Calculated properties

Crystal; Symmetry; Functional; Result
Zn3ZrS5; Pmn2_1; PET-MAD, harmonic, on a structure that the potential relaxed and DFT didn't; "lowest optical phonon at Γ (negative if imaginary) by a learned potential 10 cm⁻¹; highest phonon at Γ without the LO shift by a learned potential 396 cm⁻¹; lowest phonon among the waves that double the cell (negative if imaginary) by a learned potential 5 cm⁻¹; most imaginary phonon (negative, or 0 if there is none) by a learned potential 0 cm⁻¹; top of the phonon spectrum by a learned potential 397 cm⁻¹; mean phonon frequency by a learned potential 211 cm⁻¹"
La2GeTe4; P-4m2; PET-MAD, harmonic, on a structure that the potential relaxed and DFT didn't; "lowest optical phonon at Γ (negative if imaginary) by a learned potential 5 cm⁻¹; highest phonon at Γ without the LO shift by a learned potential 240 cm⁻¹; lowest phonon among the waves that double the cell (negative if imaginary) by a learned potential -12 cm⁻¹; most imaginary phonon (negative, or 0 if there is none) by a learned potential -12 cm⁻¹; top of the phonon spectrum by a learned potential 240 cm⁻¹"
Co4Si3; Pnma; PET-OMat, harmonic, on a structure that the potential relaxed and DFT didn't; "lowest optical phonon at Γ (negative if imaginary) by a learned potential 44 cm⁻¹; highest phonon at Γ without the LO shift by a learned potential 403 cm⁻¹; lowest phonon among the waves that double the cell (negative if imaginary) by a learned potential 25 cm⁻¹; most imaginary phonon (negative, or 0 if there is none) by a learned potential 0 cm⁻¹; top of the phonon spectrum by a learned potential 411 cm⁻¹; mean phonon frequency by a learned potential 244 cm⁻¹"
AuGeSe3; Pm; PET-MAD, harmonic, on a structure that the potential relaxed and DFT didn't; "lowest optical phonon at Γ (negative if imaginary) by a learned potential 11 cm⁻¹; highest phonon at Γ without the LO shift by a learned potential 314 cm⁻¹; lowest phonon among the waves that double the cell (negative if imaginary) by a learned potential 3 cm⁻¹; most imaginary phonon (negative, or 0 if there is none) by a learned potential 0 cm⁻¹; top of the phonon spectrum by a learned potential 315 cm⁻¹; mean phonon frequency by a learned potential 145 cm⁻¹"
CaSc2Ni; Pmc2_1; PET-OMat, harmonic, on a structure that the potential relaxed and DFT didn't; "lowest optical phonon at Γ (negative if imaginary) by a learned potential 6 cm⁻¹; highest phonon at Γ without the LO shift by a learned potential 250 cm⁻¹; lowest phonon among the waves that double the cell (negative if imaginary) by a learned potential 2 cm⁻¹; most imaginary phonon (negative, or 0 if there is none) by a learned potential 0 cm⁻¹; top of the phonon spectrum by a learned potential 259 cm⁻¹; mean phonon frequency by a learned potential 146 cm⁻¹"
La2SiN2S2; C2/c; PET-MAD, harmonic, on a structure that the potential relaxed and DFT didn't; "lowest optical phonon at Γ (negative if imaginary) by a learned potential 38 cm⁻¹; highest phonon at Γ without the LO shift by a learned potential 1073 cm⁻¹; lowest phonon among the waves that double the cell (negative if imaginary) by a learned potential 24 cm⁻¹; most imaginary phonon (negative, or 0 if there is none) by a learned potential 0 cm⁻¹; top of the phonon spectrum by a learned potential 1073 cm⁻¹; mean phonon frequency by a learned potential 324 cm⁻¹"
Zn2GeO3; P212121; PET-MAD, harmonic, on a structure that the potential relaxed and DFT didn't; "lowest optical phonon at Γ (negative if imaginary) by a learned potential 56 cm⁻¹; highest phonon at Γ without the LO shift by a learned potential 707 cm⁻¹; lowest phonon among the waves that double the cell (negative if imaginary) by a learned potential 34 cm⁻¹; most imaginary phonon (negative, or 0 if there is none) by a learned potential 0 cm⁻¹; top of the phonon spectrum by a learned potential 720 cm⁻¹; mean phonon frequency by a learned potential 317 cm⁻¹"
Sr5Sn2Ge; Ima2; PET-MAD, harmonic, on a structure that the potential relaxed and DFT didn't; "lowest optical phonon at Γ (negative if imaginary) by a learned potential 34 cm⁻¹; highest phonon at Γ without the LO shift by a learned potential 177 cm⁻¹; lowest phonon among the waves that double the cell (negative if imaginary) by a learned potential 10 cm⁻¹; most imaginary phonon (negative, or 0 if there is none) by a learned potential 0 cm⁻¹; top of the phonon spectrum by a learned potential 177 cm⁻¹; mean phonon frequency by a learned potential 97 cm⁻¹"
SrMg3In; P4/nmm; a learned potential, harmonic, on a structure that the potential relaxed and DFT didn't; "lowest optical phonon at Γ (negative if imaginary) by a learned potential 58 cm⁻¹; highest phonon at Γ without the LO shift by a learned potential 248 cm⁻¹; lowest phonon among the waves that double the cell (negative if imaginary) by a learned potential 33 cm⁻¹; most imaginary phonon (negative, or 0 if there is none) by a learned potential 0 cm⁻¹; top of the phonon spectrum by a learned potential 260 cm⁻¹; mean phonon frequency by a learned potential 142 cm⁻¹"
NaLiCuOF2; P-1; PET-OMat, harmonic, on a structure that the potential relaxed and DFT didn't; "lowest optical phonon at Γ (negative if imaginary) by a learned potential 8 cm⁻¹; highest phonon at Γ without the LO shift by a learned potential 555 cm⁻¹; lowest phonon among the waves that double the cell (negative if imaginary) by a learned potential -31 cm⁻¹; most imaginary phonon (negative, or 0 if there is none) by a learned potential -32 cm⁻¹; top of the phonon spectrum by a learned potential 606 cm⁻¹"
Y3MnO6; Cmc2_1; PET-OMat, harmonic, on a structure that the potential relaxed and DFT didn't; "lowest optical phonon at Γ (negative if imaginary) by a learned potential 82 cm⁻¹; highest phonon at Γ without the LO shift by a learned potential 609 cm⁻¹; lowest phonon among the waves that double the cell (negative if imaginary) by a learned potential 32 cm⁻¹; most imaginary phonon (negative, or 0 if there is none) by a learned potential 0 cm⁻¹; top of the phonon spectrum by a learned potential 634 cm⁻¹; mean phonon frequency by a learned potential 303 cm⁻¹"
FeAl2Ge; Pmma; PET-OMat, harmonic, on a structure that the potential relaxed and DFT didn't; "lowest optical phonon at Γ (negative if imaginary) by a learned potential -44 cm⁻¹; highest phonon at Γ without the LO shift by a learned potential 451 cm⁻¹; lowest phonon among the waves that double the cell (negative if imaginary) by a learned potential -44 cm⁻¹; most imaginary phonon (negative, or 0 if there is none) by a learned potential -44 cm⁻¹; top of the phonon spectrum by a learned potential 451 cm⁻¹"